First-principles data

- a-SiO2 (4.1 OH/nm²), inhibitor layer of 1,3-diisopropylimidazol-2-ylidene (bound by IiPr + H* → C9H17N2*), simulation cell cross-section 1.45 nm²: HSE06-D3(BJ)//r2SCAN+rVV10 (remark: r2SCAN+rVV10 missed its lab check on layers' densities and losses; one more molecule would fit; one patch of a glass that a learned potential made; the slab has a lower form) maximum coverage before sites run out or added molecules gain over 0.6 eV less than the first 0.7 molecules per nm²